Simulation summary

When cubic Sr3IrO6 in No. 205 is calculated with r2SCAN+rVV10, the maximum local magnetic moment is 1.19 Bohr magnetons, the magnetic polarization J is 0.00 T and the energy advantage of parallel spin alignment over the best alternative arrangement is -32 meV per magnetic atom. When Y2Pb3O2 in I4/mmm is calculated with r²SCAN, the density ρ is 8.94 g/cm3, the E_compound − E_competing phases is 44 meV atom⁻¹, the cohesive energy Ec is 5.15 eV per atom and the density of states at the Fermi level is 0.23 per eV per atom. We ran r2SCAN+rVV10 on monoclinic Mg2CdO3 in No. 12 and found that its shear modulus μ is 92 GPa and its tensile modulus is 232 GPa. When TlVO3 in Pbcm is calculated with HSE06, the formation energy per atom is -1.98 eV per atom. When rhombohedral TiMoCrAl2C2 in No. 160 is calculated with r²SCAN, the shear modulus μ is 107 GPa and the tensile modulus is 265 GPa. We ran r2SCAN+rVV10 on Mg4W3Mo2N10H2 in Cmcm and found that its formation energy per atom is -0.93 eV per atom. When orthorhombic KCuHfSe3 in No. 62 is calculated with r²SCAN, the formation energy per atom is -1.30 eV per atom. We ran r²SCAN on the (210) surface of cubic Bi2MgS4 in No. 227 and found that its surface energy is 0.40 J/m^2. We ran r²SCAN on Hf4Sn2N3 in P-3m1 and found that its net spin moment is 0.00 μB/atom. When trigonal LiGe10MoTe8Se4 in No. 156 is calculated with r2SCAN+rVV10 (remark: the magnetic order is undecided), the net spin moment is 0.12 μB/atom. We ran r2SCAN+rVV10 on trigonal Sc6S7 in No. 147 and found that its formation energy per atom is -2.15 eV per atom. We ran r²SCAN on the (102) surface of tetragonal FePd in No. 123 (remark: perhaps lowered by a distortion) and found that its surface energy is 1.87 J/m^2. We ran r²SCAN on the (211) surface of tetragonal Lu2P3N7 in No. 113 (remark: may be polar) and found that its surface energy is 2.14 J/m^2. When Al3SbBr6 in P21 is calculated with r2SCAN+rVV10, the B0 is 11 GPa. When orthorhombic ordered Mg0.75Cd0.25S in No. 65 is calculated with r2SCAN+rVV10, the formation energy per atom is -1.44 eV per atom. We ran r2SCAN+rVV10 on interstitial Cu in orthorhombic CdIn2Zr2S8 in No. 44 (remark: may include the filling of a band) and found that its Cu binding energy (one added atom) is 0.06 eV. When the (10-10) surface of CaSnF6 in P-31c (against: Si) is calculated with band alignment (HSE06, as a correction to r2SCAN+rVV10) (remark: about 0.8 eV less on a face of like energy), the HSE06 hole barrier Φh from Si at the lowest-energy surface is 6.90 eV. We ran r²SCAN on BiScO2 in R-3m and found that its formation energy per atom is -2.54 eV per atom. When tetragonal NaCa3ZnAsSe3 in No. 129 is calculated with r2SCAN+rVV10, the density ρ is 4.03 g/cm3, the E_compound − E_competing phases is 19 meV atom⁻¹ and the cohesive energy Ec is 4.01 eV per atom. We ran RPBE on the (011) surface of monoclinic Rh4GaGeAs2 in No. 6 and found that its hydrogen adsorption energy calculated with the RPBE functional is -0.15 eV. When monoclinic VReSi4 in No. 12 is calculated with r²SCAN, the formation energy per atom is -0.43 eV per atom. We ran r²SCAN on hexagonal Ta4Hg2GaC2 in No. 194 and found that its shear modulus μ is 81 GPa and its tensile modulus is 209 GPa. We ran RPBE on the (001) surface of orthorhombic TiW5Ge2 in No. 51 (slab: large) and found that its hydrogen adsorption energy calculated with the RPBE functional is 0.21 eV. When the (01-12) surface of rhombohedral Pt2Te3 in No. 167 (slab: large) is calculated with RPBE, the hydrogen adsorption energy calculated with the RPBE functional is -0.20 eV, the ΔE_ads(OOH) at the RPBE level is 4.03 eV and the difference in adsorption energy (H minus OOH) calculated with the RPBE functional is -4.23 eV.